Simulation summary

CdInPS in R3m; HSE06+D3; net magnetic moment μ: 0.00 μB/atom
Ni4Ga3Ge in R3; PBEsol; net magnetic moment μ: 0.00 μB/atom